the gas-phase abstraction SnCl2 + GeH3 → SnCl + GeH3Cl; transition-state theory with Eckart tunneling on ωB97M-V//ωB97X-D3(BJ) (remark: overstated, as the saddle lies below the reactants); log10 k_HPL at 100 °C (k in cm³/molecule/s): -13.3; log10 k_HPL at 200 °C (k in cm³/molecule/s): -13.3; log10 k_HPL at 300 °C (k in cm³/molecule/s): -13.3; log10 k_HPL at 400 °C (k in cm³/molecule/s): -13.3
the gas-phase protolysis Mo((CH3)3CN)2(N(CH3)2)2 + CH3OH → Mo((CH3)3CN)2(N(CH3)2)(CH3O) + HN(CH3)2; transition-state theory with Eckart tunneling on PW6B95-D3(BJ)//ωB97X-D3(BJ) (remark: the same calculation in ωB97M-V missed its lab check on rates); log10 k_HPL at 100 °C (k in cm³/molecule/s): -17.5; log10 k_HPL at 200 °C (k in cm³/molecule/s): -17.1; log10 k_HPL at 300 °C (k in cm³/molecule/s): -16.9; log10 k_HPL at 400 °C (k in cm³/molecule/s): -16.6
the gas-phase ligand exchange MoF5 + Al(N(CH3)2)3 → Mo(N(CH3)2)F4 + Al(N(CH3)2)2F; transition-state theory with Eckart tunneling on PBE0-D3(BJ)//ωB97X-D3(BJ) (remark: not checked against measurements; in ωB97M-V at 300 °C it's limited by collisions, so only an upper bound; a lower saddle may exist; overstated, as the saddle lies below the reactants; the pair may be trapped as a complex); log10 k_HPL at 100 °C (k in cm³/molecule/s): -9.6; log10 k_HPL at 200 °C (k in cm³/molecule/s): -9.6; log10 k_HPL at 300 °C (k in cm³/molecule/s): -9.5; log10 k_HPL at 400 °C (k in cm³/molecule/s): -9.5
protonolysis reaction Ta(CH3)Cl4(g) + HCl(g) → TaCl5(g) + CH4(g); transition-state theory with Eckart tunneling on ωB97M-V//ωB97X-D3(BJ) (remark: this method missed its lab check on rates); log10 k_HPL at 100 °C (k in cm³/molecule/s): -18.8; log10 k_HPL at 200 °C (k in cm³/molecule/s): -17.7; log10 k_HPL at 300 °C (k in cm³/molecule/s): -16.9; log10 k_HPL at 400 °C (k in cm³/molecule/s): -16.4
protonolysis reaction SnClI(g) + HI(g) → SnI2(g) + HCl(g); transition-state theory with Eckart tunneling on PW6B95-D3(BJ)//ωB97X-D3(BJ) (remark: the same calculation in ωB97M-V missed its lab check on rates; overstated, as the saddle lies below the reactants); log10 k_HPL at 100 °C (k in cm³/molecule/s): -11.9; log10 k_HPL at 200 °C (k in cm³/molecule/s): -12.2; log10 k_HPL at 300 °C (k in cm³/molecule/s): -12.4; log10 k_HPL at 400 °C (k in cm³/molecule/s): -12.5
bimolecular gas-phase insertion step GeH2 + Ta(CH3)3Cl2 → Ta(GeH2CH3)(CH3)2Cl2; transition-state theory with Eckart tunneling on CCSD(T)//ωB97X-D3(BJ) (remark: the same calculation in ωB97M-V missed its lab check on rates; part of the path wasn't followed, so the barrier may be higher; overstated, as the saddle lies below the reactants; may be far slower at low pressure; its basis overbinds saddles with such heavy atoms, so the barrier is probably too low); log10 k_HPL at 100 °C (k in cm³/molecule/s): -12.3; log10 k_HPL at 200 °C (k in cm³/molecule/s): -12.6; log10 k_HPL at 300 °C (k in cm³/molecule/s): -12.7; log10 k_HPL at 400 °C (k in cm³/molecule/s): -12.8
gas-phase protolysis Pt(CH3)2(cod) + (CH3)2NNH2 → Pt(CH3N(CH3)NH)(CH3)(cod) + CH4, cod: 1,5-cyclooctadiene; transition-state theory with Eckart tunneling on PW6B95-D3(BJ)//ωB97X-D3(BJ) (remark: the same calculation in ωB97M-V missed its lab check on rates); log10 k_HPL at 100 °C (k in cm³/molecule/s): -35.3; log10 k_HPL at 200 °C (k in cm³/molecule/s): -31.5; log10 k_HPL at 300 °C (k in cm³/molecule/s): -28.9; log10 k_HPL at 400 °C (k in cm³/molecule/s): -27.0
the gas-phase ligand exchange TiHCl3 + SiH4 → TiH2Cl2 + SiH3Cl; transition-state theory with Eckart tunneling on r2SCAN-D4//ωB97X-D3(BJ) (remark: not checked against measurements); log10 k_HPL at 100 °C (k in cm³/molecule/s): -27.1; log10 k_HPL at 200 °C (k in cm³/molecule/s): -24.2; log10 k_HPL at 300 °C (k in cm³/molecule/s): -22.3; log10 k_HPL at 400 °C (k in cm³/molecule/s): -21.0
the gas-phase protolysis AlH(CH3)2 + CH3CH2OH → Al(CH3CH2O)(CH3)2 + H2; transition-state theory with Eckart tunneling on r2SCAN-D4//ωB97X-D3(BJ) (remark: the same calculation in ωB97M-V missed its lab check on rates; overstated, as the saddle lies below the reactants); log10 k_HPL at 100 °C (k in cm³/molecule/s): -9.4; log10 k_HPL at 200 °C (k in cm³/molecule/s): -9.5; log10 k_HPL at 300 °C (k in cm³/molecule/s): -10.1; log10 k_HPL at 400 °C (k in cm³/molecule/s): -10.7
protonolysis reaction TaBr5(g) + CH3CH2OH(g) → Ta(CH3CH2O)Br4(g) + HBr(g); transition-state theory with Eckart tunneling on PW6B95-D3(BJ)//ωB97X-D3(BJ) (remark: the same calculation in ωB97M-V missed its lab check on rates; overstated, as the saddle lies below the reactants); log10 k_HPL at 100 °C (k in cm³/molecule/s): -13.8; log10 k_HPL at 200 °C (k in cm³/molecule/s): -14.0; log10 k_HPL at 300 °C (k in cm³/molecule/s): -14.1; log10 k_HPL at 400 °C (k in cm³/molecule/s): -14.2
gas-phase reaction Rh(C2H5C5H4)(CO)2 + N2H4 → Rh(NH2NH)(CO)2 + C2H5C5H5, EtCpH: 1-ethylcyclopentadiene; transition-state theory with Eckart tunneling on r2SCAN-D4//ωB97X-D3(BJ) (remark: the same calculation in ωB97M-V missed its lab check on rates); log10 k_HPL at 100 °C (k in cm³/molecule/s): -27.6; log10 k_HPL at 200 °C (k in cm³/molecule/s): -24.9; log10 k_HPL at 300 °C (k in cm³/molecule/s): -23.1; log10 k_HPL at 400 °C (k in cm³/molecule/s): -21.8
the gas-phase abstraction W((CH3)3CN)2(N(CH3)2)2 + CH3 → W((CH3)3CN)2(CH3NCH2)(N(CH3)2) + CH4; transition-state theory with Eckart tunneling on PBE0-D3(BJ)//ωB97X-D3(BJ) (remark: not checked against measurements); log10 k_HPL at 100 °C (k in cm³/molecule/s): -15.7; log10 k_HPL at 200 °C (k in cm³/molecule/s): -15.3; log10 k_HPL at 300 °C (k in cm³/molecule/s): -15.0; log10 k_HPL at 400 °C (k in cm³/molecule/s): -14.7